Crystal; Symmetry; Functional; Computed band gap [eV]
Li₄PbCoO₆; C2; HSE06 hybrid DFT; 2.91